| Formula | Symmetry | System | Method | Remark | Result | measured |
|---|---|---|---|---|---|---|
| CdTe₂ | Pa3̄, no. 205 | temperature: 300 | r2SCAN | - | largest eigenvalue of κ_lat (r2SCAN, phonon BTE, T = 300 K) 0.71 W/(m K); average LTC at 300 K excluding isotope scattering, from r2SCAN Boltzmann transport calculations 0.71 W/(m K); Γ_4ph/Γ_total of heat-carrying phonons at 300 K (r2SCAN, BTE) 14.0 %; mean free path above which phonons carry half of the heat at 300 K (Boltzmann transport, r²SCAN) 13.6 nm; κ_L along a at 300 K (BTE, r2SCAN) 0.71 W/(m K); κ_lat,b (300 K, BTE, r2SCAN) 0.71 W/(m K) | - |
| Zr₇HfO₁₂S₄ | P2₁, no. 4 | - | r2SCAN | - | largest eigenvalue of κ_lat (r2SCAN, phonon BTE, T = 300 K) 7.95 W/(m K) | - |
| Li2HgGeTe4 | I-42m | temperature: 300 | r2SCAN | - | largest eigenvalue of κ_lat (r2SCAN, phonon BTE, T = 300 K) 1.64 W/(m K); average LTC at 300 K excluding isotope scattering, from r2SCAN Boltzmann transport calculations 1.47 W/(m K); Γ_4ph/Γ_total of heat-carrying phonons at 300 K (r2SCAN, BTE) 23.4 %; mean free path above which phonons carry half of the heat at 300 K (Boltzmann transport, r²SCAN) 48.0 nm; κ_L along a at 300 K (BTE, r2SCAN) 1.64 W/(m K); κ_lat,b (300 K, BTE, r2SCAN) 1.64 W/(m K) | - |
| braggite (Pt₃PdS₄) | - | temperature: 300 | r2SCAN | - | largest eigenvalue of κ_lat (r2SCAN, phonon BTE, T = 300 K) 27.96 W/(m K); average LTC at 300 K excluding isotope scattering, from r2SCAN Boltzmann transport calculations 28.98 W/(m K); Γ_4ph/Γ_total of heat-carrying phonons at 300 K (r2SCAN, BTE) 13.5 %; mean free path above which phonons carry half of the heat at 300 K (Boltzmann transport, r²SCAN) 153.0 nm; κ_L along a at 300 K (BTE, r2SCAN) 25.39 W/(m K); κ_lat,b (300 K, BTE, r2SCAN) 25.39 W/(m K) | - |
| Sc₁₀O₆Se₉ | C2/m, no. 12 | temperature: 300 | r2SCAN+rVV10 | - | largest eigenvalue of κ_lat (r2SCAN, phonon BTE, T = 300 K) 4.77 W/(m K); average LTC at 300 K excluding isotope scattering, from r2SCAN Boltzmann transport calculations 4.35 W/(m K); Γ_4ph/Γ_total of heat-carrying phonons at 300 K (r2SCAN, BTE) 4.1 %; mean free path above which phonons carry half of the heat at 300 K (Boltzmann transport, r²SCAN) 49.3 nm; κ_L along a at 300 K (BTE, r2SCAN) 4.43 W/(m K); κ_lat,b (300 K, BTE, r2SCAN) 3.76 W/(m K) | - |
| CrVO4-type VPO₄ | Cmcm, no. 63 | temperature: 300 | r2SCAN | without scattering by spins | largest eigenvalue of κ_lat (r2SCAN, phonon BTE, T = 300 K) 25.80 W/(m K); average LTC at 300 K excluding isotope scattering, from r2SCAN Boltzmann transport calculations 21.43 W/(m K); κ_L along a at 300 K (BTE, r2SCAN) 25.80 W/(m K); κ_lat,b (300 K, BTE, r2SCAN) 20.23 W/(m K); r2SCAN BTE lattice thermal conductivity along c at 300 K 18.21 W/(m K) | - |
| Au2SbAsTe2 | P21 | - | r2SCAN+rVV10 | - | largest eigenvalue of κ_lat (r2SCAN, phonon BTE, T = 300 K) 4.51 W/(m K) | - |
| DyNaF₄ | P1, no. 1 | - | r2SCAN | - | largest eigenvalue of κ_lat (r2SCAN, phonon BTE, T = 300 K) 2.46 W/(m K) | - |
| Al₂CS | I4̄2d, no. 122 | temperature: 300 | r2SCAN | - | largest eigenvalue of κ_lat (r2SCAN, phonon BTE, T = 300 K) 69.37 W/(m K); average LTC at 300 K excluding isotope scattering, from r2SCAN Boltzmann transport calculations 65.75 W/(m K); Γ_4ph/Γ_total of heat-carrying phonons at 300 K (r2SCAN, BTE) 5.4 %; mean free path above which phonons carry half of the heat at 300 K (Boltzmann transport, r²SCAN) 129.7 nm; κ_L along a at 300 K (BTE, r2SCAN) 62.16 W/(m K); κ_lat,b (300 K, BTE, r2SCAN) 62.16 W/(m K) | - |
| spinel Co₂ZnO₄ | - | temperature: 300, grain: 1000 | r2SCAN | - | largest eigenvalue of κ_lat (r2SCAN, phonon BTE, T = 300 K) 57.82 W/(m K); average LTC at 300 K excluding isotope scattering, from r2SCAN Boltzmann transport calculations 60.12 W/(m K); Γ_4ph/Γ_total of heat-carrying phonons at 300 K (r2SCAN, BTE) 4.0 %; mean free path above which phonons carry half of the heat at 300 K (Boltzmann transport, r²SCAN) 217.7 nm; κ_L along a at 300 K (BTE, r2SCAN) 57.82 W/(m K); κ_lat,b (300 K, BTE, r2SCAN) 57.82 W/(m K) | - |
| ZnGeN2 | I-42d | temperature: 300 | r2SCAN | - | largest eigenvalue of κ_lat (r2SCAN, phonon BTE, T = 300 K) 69.38 W/(m K); average LTC at 300 K excluding isotope scattering, from r2SCAN Boltzmann transport calculations 70.11 W/(m K); Γ_4ph/Γ_total of heat-carrying phonons at 300 K (r2SCAN, BTE) 3.4 %; mean free path above which phonons carry half of the heat at 300 K (Boltzmann transport, r²SCAN) 313.4 nm; κ_L along a at 300 K (BTE, r2SCAN) 61.57 W/(m K); κ_lat,b (300 K, BTE, r2SCAN) 61.57 W/(m K) | - |
| AlRhO3 | R3c | temperature: 300 | r2SCAN | - | largest eigenvalue of κ_lat (r2SCAN, phonon BTE, T = 300 K) 38.50 W/(m K); average LTC at 300 K excluding isotope scattering, from r2SCAN Boltzmann transport calculations 36.49 W/(m K); Γ_4ph/Γ_total of heat-carrying phonons at 300 K (r2SCAN, BTE) 2.4 %; mean free path above which phonons carry half of the heat at 300 K (Boltzmann transport, r²SCAN) 111.3 nm; κ_L along a at 300 K (BTE, r2SCAN) 35.46 W/(m K); κ_lat,b (300 K, BTE, r2SCAN) 35.46 W/(m K) | - |
| InLiSb₄ | F222, no. 22 | temperature: 300 | r2SCAN+rVV10 | - | largest eigenvalue of κ_lat (r2SCAN, phonon BTE, T = 300 K) 4.64 W/(m K); average LTC at 300 K excluding isotope scattering, from r2SCAN Boltzmann transport calculations 3.04 W/(m K); Γ_4ph/Γ_total of heat-carrying phonons at 300 K (r2SCAN, BTE) 13.8 %; mean free path above which phonons carry half of the heat at 300 K (Boltzmann transport, r²SCAN) 48.8 nm; κ_L along a at 300 K (BTE, r2SCAN) 4.64 W/(m K); κ_lat,b (300 K, BTE, r2SCAN) 1.10 W/(m K) | - |
| Be₆SiO₈ | Cmc2₁, no. 36 | - | r2SCAN | - | largest eigenvalue of κ_lat (r2SCAN, phonon BTE, T = 300 K) 124.29 W/(m K) | - |
| HgCa₂AsP | Cmc2₁, no. 36 | temperature: 300 | r2SCAN+rVV10 | - | largest eigenvalue of κ_lat (r2SCAN, phonon BTE, T = 300 K) 0.86 W/(m K); average LTC at 300 K excluding isotope scattering, from r2SCAN Boltzmann transport calculations 0.70 W/(m K); Γ_4ph/Γ_total of heat-carrying phonons at 300 K (r2SCAN, BTE) 20.1 %; mean free path above which phonons carry half of the heat at 300 K (Boltzmann transport, r²SCAN) 1.9 nm; κ_L along a at 300 K (BTE, r2SCAN) 0.86 W/(m K); κ_lat,b (300 K, BTE, r2SCAN) 0.50 W/(m K) | - |
| AlSbO4 | P2/c | - | r2SCAN | - | largest eigenvalue of κ_lat (r2SCAN, phonon BTE, T = 300 K) 28.35 W/(m K); κ_lat/α_linear (r2SCAN, 300 K) 5.06 MW/m | - |
| Ga₃In₂O₆N | P3m1, no. 156 | - | r2SCAN | - | largest eigenvalue of κ_lat (r2SCAN, phonon BTE, T = 300 K) 22.05 W/(m K) | - |
| TaCuLi₂Se₄ | P4̄2m, no. 111 | temperature: 300 | r2SCAN | - | largest eigenvalue of κ_lat (r2SCAN, phonon BTE, T = 300 K) 7.25 W/(m K); average LTC at 300 K excluding isotope scattering, from r2SCAN Boltzmann transport calculations 4.06 W/(m K); Γ_4ph/Γ_total of heat-carrying phonons at 300 K (r2SCAN, BTE) 27.6 %; mean free path above which phonons carry half of the heat at 300 K (Boltzmann transport, r²SCAN) 66.1 nm; κ_L along a at 300 K (BTE, r2SCAN) 2.38 W/(m K); κ_lat,b (300 K, BTE, r2SCAN) 2.38 W/(m K) | - |
| AlCd₂AgSe₄ | I4̄2m, no. 121 | - | r2SCAN+rVV10 | - | largest eigenvalue of κ_lat (r2SCAN, phonon BTE, T = 300 K) 1.67 W/(m K) | - |
| Ta₇LaO₁₉ | P1, no. 1 | temperature: 300 | r2SCAN | - | largest eigenvalue of κ_lat (r2SCAN, phonon BTE, T = 300 K) 9.06 W/(m K); average LTC at 300 K excluding isotope scattering, from r2SCAN Boltzmann transport calculations 4.56 W/(m K); Γ_4ph/Γ_total of heat-carrying phonons at 300 K (r2SCAN, BTE) 7.9 %; mean free path above which phonons carry half of the heat at 300 K (Boltzmann transport, r²SCAN) 16.2 nm; κ_L along a at 300 K (BTE, r2SCAN) 2.17 W/(m K); κ_lat,b (300 K, BTE, r2SCAN) 9.05 W/(m K) | - |
| Au₃AsS₃ | R3c, no. 161 | temperature: 300 | r2SCAN+rVV10 | - | largest eigenvalue of κ_lat (r2SCAN, phonon BTE, T = 300 K) 1.01 W/(m K); average LTC at 300 K excluding isotope scattering, from r2SCAN Boltzmann transport calculations 0.89 W/(m K); Γ_4ph/Γ_total of heat-carrying phonons at 300 K (r2SCAN, BTE) 34.4 %; mean free path above which phonons carry half of the heat at 300 K (Boltzmann transport, r²SCAN) 6.7 nm; κ_L along a at 300 K (BTE, r2SCAN) 0.83 W/(m K); κ_lat,b (300 K, BTE, r2SCAN) 0.83 W/(m K) | - |
| 3R-AlCuO₂ | - | temperature: 300 | r2SCAN | - | largest eigenvalue of κ_lat (r2SCAN, phonon BTE, T = 300 K) 72.66 W/(m K); average LTC at 300 K excluding isotope scattering, from r2SCAN Boltzmann transport calculations 62.67 W/(m K); Γ_4ph/Γ_total of heat-carrying phonons at 300 K (r2SCAN, BTE) 10.1 %; mean free path above which phonons carry half of the heat at 300 K (Boltzmann transport, r²SCAN) 80.9 nm; r2SCAN BTE lattice thermal conductivity along c at 300 K 72.66 W/(m K); κ_lat/α_linear (r2SCAN, 300 K) 9.58 MW/m | thermal conductivity 3.5 W/(m K) (delafossite, 298 K) |
| Tl₃GeTe₃ | R3̄, no. 148 | temperature: 300 | r2SCAN+rVV10 | - | largest eigenvalue of κ_lat (r2SCAN, phonon BTE, T = 300 K) 0.28 W/(m K); average LTC at 300 K excluding isotope scattering, from r2SCAN Boltzmann transport calculations 0.26 W/(m K); Γ_4ph/Γ_total of heat-carrying phonons at 300 K (r2SCAN, BTE) 20.2 %; mean free path above which phonons carry half of the heat at 300 K (Boltzmann transport, r²SCAN) 7.3 nm; κ_L along a at 300 K (BTE, r2SCAN) 0.28 W/(m K); κ_lat,b (300 K, BTE, r2SCAN) 0.28 W/(m K) | - |
| Cs4Sn2Br3Cl9 | Cmm2 | temperature: 300 | r2SCAN | - | largest eigenvalue of κ_lat (r2SCAN, phonon BTE, T = 300 K) 0.37 W/(m K); average LTC at 300 K excluding isotope scattering, from r2SCAN Boltzmann transport calculations 0.36 W/(m K); Γ_4ph/Γ_total of heat-carrying phonons at 300 K (r2SCAN, BTE) 20.9 %; mean free path above which phonons carry half of the heat at 300 K (Boltzmann transport, r²SCAN) 7.4 nm; κ_lat,b (300 K, BTE, r2SCAN) 0.37 W/(m K) | - |